Simulation summary

DFT (r2SCAN) run on Cu4Ge4Sc3(001) surface [Immm], top layer Sc, then 2 Cu and, on the other side, top layer ScGe2, then Sc finished: mean specific surface energy = 1.65 J/m^2, tensile surface stress averaged over both faces and all in-plane directions = 1.6 N/m
r2SCAN with HSE06 band edges run on F6MgSrZn [P-31c], H interstitial defect (H_i), in the growth that favours it most finished: charge-state +1 formation energy (EF at the VB maximum) = -2.95 eV, charge-state 0 formation energy (EF at the VB maximum) = 3.23 eV, charge-state -1 formation energy (EF at the VB maximum) = 7.76 eV
DFT (r2SCAN) run on ordered Hf0.5Ti0.5O2(112) surface [I41/a], top layer O, then 2 O finished: out-of-plane displacement of outer oxygen atoms (positive away from the slab centre) = -0.52 Å
DFT (r2SCAN) run on MgSiSr [Pnma], neutral Mg monovacancy (VMg), Mg-rich finished: formation enthalpy = 1.36 eV
r2SCAN with HSE06 band edges run on F4La2S2Sr [I4/mmm], La monovacancy (VLa), in the growth that favours it most finished: charge-state +3 formation energy (EF at the VB maximum) = 0.24 eV, charge-state +2 formation energy (EF at the VB maximum) = 0.98 eV, charge-state +1 formation energy (EF at the VB maximum) = 1.30 eV, charge-state 0 formation energy (EF at the VB maximum) = 3.02 eV, charge-state -1 formation energy (EF at the VB maximum) = 3.72 eV, charge-state -2 formation energy (EF at the VB maximum) = 5.47 eV
DD-RSH-CAM run on zinc-blende ZnTe, P-on-Te substitution (PTe) finished: transition level ε(−/0) measured from the VBM = 0.07 eV, transition level ε(−/0) measured down from the CBM = 2.73 eV; vs measured: ZnTe (F-43m): defect level above the valence band 63.5 meV (for P, acceptor)
CCSD(T) embedded in RPA+ run on Ga2O3, F migration by the interstitial mechanism, β-phase, charge -1 (remark: this method missed its lab check) finished: migration energy along the [0 1 0] direction = 0.59 eV
r2SCAN with HSE06 band edges run on orthorhombic dicalcium germanide, N-on-Ge substitution (NGe), in the growth that favours it most finished: charge-state +1 formation energy (EF at the VB maximum) = 0.86 eV, charge-state 0 formation energy (EF at the VB maximum) = 1.30 eV, charge-state -1 formation energy (EF at the VB maximum) = 2.18 eV, charge-state -2 formation energy (EF at the VB maximum) = 3.06 eV
DFT (r2SCAN) run on Ca3IrO6(010) surface [P21/c], top layer O, then O finished: surface energy per unit area = 1.26 J/m^2
DFT (r2SCAN) run on Al10Mn3(10-11) surface [P63/mmc], top layer Mn2Al, then 3 Al and, on the other side, top layer 3 Al, then 2 Al finished: mean specific surface energy = 1.47 J/m^2, tensile surface stress averaged over both faces and all in-plane directions = 1.0 N/m
DFT (r2SCAN) run on Ru2HfSi [Fm-3m], neutral Ru vacancy, Ru-rich finished: formation energy without structural relaxation = 1.73 eV, ΔM_net = 0.0 μB
DD-RSH-CAM run on ordered Mg0.4Zn0.6Se0.2S0.8 [I-4m2], Se monovacancy (VSe) (remark: further charges may be stable) finished: transition level ε(0/2+) measured from the VBM = 2.21 eV, transition level ε(0/2+) measured down from the CBM = 2.05 eV, transition level ε(−/0) measured from the VBM = 3.97 eV, transition level ε(−/0) measured down from the CBM = 0.28 eV